single Mo atom on suspended single-layer 1T-PtSe2 with one V_Se in the top face (where the adatom comes to rest from above, 2D periodic sheet model with 47 atoms) was studied in HSE06+rVV10 on r2SCAN+rVV10 geometries, where its highest filled level relative to the vacuum (on the atom's side) equals -5.93 eV and its lowest empty level relative to the vacuum (on the atom's side) equals -4.59 eV.
Within r2SCAN+rVV10, a slab model of the monoclinic ZrO2 (-101) surface (P21/c, free-standing, 8 cation layers) (1 H2O adsorbed on each surface per 35 Å² cell) (remark: not checked against measurements; sensitive to the arrangement of H) is found to have a magnitude of the difference between its faces' vacuum levels of 0.00 eV and a change in ionisation energy from the bare film (from the bulk band edge, mean of both faces) of 0.32 eV.